DFT results

Compound, Symmetry, Theory, DOS within ~0.2 eV of EF [states/eV per atom]
tetragonal Ti-Mo-Ga compound Ti2MoGa2, "P4/mbm, no. 127", PBEsol, 0.657